tetragonal InGaP2(100) [zincblende (110)]/tetragonal ZnSiAs2(110) heterojunction by r²SCAN+rVV10 with dielectric-dependent hybrid r²SCAN band edges (remark: not checked against measurements) → valence offset (film less substrate) -0.23 eV, conduction offset (film less substrate) -0.11 eV
R-3m KHoS2(10-14) on Pm-3m SrTiO3(110) by r²SCAN+rVV10 with HSE06 band edges (remark: 4f levels left out) → valence offset (film less substrate) 1.98 eV, conduction offset (film less substrate) 1.82 eV
cubic NbRuSb(110)/cuprite Cu2O(110) heterojunction by r²SCAN+rVV10 with HSE06 band edges → valence offset (film less substrate) 1.10 eV, conduction offset (film less substrate) 0.14 eV
P-4m2 AlInAs2(112) [zincblende (110)] on I-42d ZnSnP2(110), fit 4 by r²SCAN+rVV10 with dielectric-dependent hybrid r²SCAN band edges (remark: not checked against measurements) → valence offset (film less substrate) 0.15 eV, conduction offset (film less substrate) -0.04 eV